Computed values

When Ag on Ge's site in diamond-cubic Ge (space group Fd-3m) (at the measured lattice, charge -2, spin 1/2, about Cs symmetry, nucleus: Ge with 4 Ge at 2.45 to 2.46 Å, 4.01 Å from the atom with the most spin, mean of 2 alike) is calculated with DD-PBE0 on HSE06 geometries (remark: probably depends on the cell's size; sensitive to the k-mesh; the isotropic part lacks core polarization), the ⁷³Ge isotropic HF parameter a is -8.94 MHz and the b(⁷³Ge) (hyperfine tensor with A∥ = a + 2b) is -1.88 MHz.